{"compound": "Heusler MnCo2Si", "system": "at 5 GPa", "expt.": "MnCo2Si (L21, Fm-3m) at ambient pressure: ordered moment = 3.6 μB (for Mn)", "method": "PBE", "N(E) within ~0.2 eV of E_F [states/eV per atom]": 0.309, "average electron speed at the Fermi level [10⁵ m/s]": 5.067, "DOS spin polarization near E_F [%]": 99.76, "maximum atom-resolved spin moment [μ_B]": 2.880}
{"compound": "Ca2 Na1 Nb3 O10", "space_group": "P4/mmm, No. 123", "method": "r²SCAN", "theoretical minimum direct energy gap [eV]": 2.521}
{"compound": "Ge1 Si1 V1", "space_group": "F222, No. 22", "method": "PET-OMat-S (machine-learned potential)", "volume per atom [Å3/atom]": 13.8}
{"compound": "ReO3-type WO3", "system": "+0.8% (111) biaxial strain", "expt.": "unstrained WO3 (P21/c): smallest direct gap = 3.5 eV (direct optical gap, photoelectrochemical)", "method": "HSE06@PBE", "theoretical minimum direct energy gap [eV]": 3.142}
{"compound": "LN-type ZnSnO3", "system": "+2% [11-20] uniaxial strain, lateral dimensions fixed", "method": "MACE-MPA-0 (machine-learned potential)", "ΔE vs. the undeformed cell [meV per atom]": 4.077, "uniaxial normal stress (compression negative) [GPa]": 5.508}
{"compound": "Mg1 O2 Zn1", "space_group": "R-3m, No. 166", "system": "-1.5% uniaxial deformation along [0001]", "method": "PBE+U+D3(BJ)-ATM", "ΔE vs. the undeformed cell [meV per atom]": 1.900, "uniaxial normal stress (compression negative) [GPa]": -4.107}
{"compound": "Ag2 In1 Sn1", "space_group": "P3m1, No. 156", "system": "+1.6% (0001) biaxial strain", "method": "PET-MAD-S 1.6 (machine-learned potential)", "ΔE vs. the undeformed cell [meV per atom]": 2.650, "mean biaxial stress (tension positive) [GPa]": 1.151}
{"compound": "Sn3GeSi2N8", "space_group": "Pm", "system": "+3% biaxial strain in the (001) plane, other dimensions held", "method": "PBEsol", "mean distance to the closest neighbouring atom [Å]": 1.864, "minimum first-shell distance around Sn [Å]": 1.994, "maximum first-shell bond length around tin [Å]": 2.124}